{"formula": "Ga2O3 in the amorphous state", "case": "Ga atom (bonded to 4 O; 2.84 Å from the defect) at an O vacancy (charge +2; the missing O was bonded to 3 Ga; nearest metals Ga at 2.4 Å, Ga at 2.7 Å, Ga at 2.8 Å, Ga at 3.0 Å and Ga at 3.0 Å)", "xc": "LAK on r2SCAN geometries", "remark": "such values missed their lab check; a learned potential made the glass", "quadrupole coupling C_Q of ⁷¹Ga [MHz]": 22.3}